Simulation summary

Compound	Case	Functional	Remark	Result
a vacancy of Ru in amorphous Ru37Ta37N26	mean over sites	PBEsol on r2SCAN geometries	not checked against measurements; a learned potential made the glass; only 2 sites gave a value; sites were chosen for an easy hop of the host's atom	E_form with bulk Ru as the reference 1.18 eV
nitrogen vacancy near the Si3N4/Si(001) interface	0.5 Å into the Si from interface 2, at a site bonded to 3 Si, Fermi level at the VBM of Si, against N2 molecules	HISS	one site in one model; not converged with the cell's size; not checked against measurements	E^f (q = -1) 4.53 eV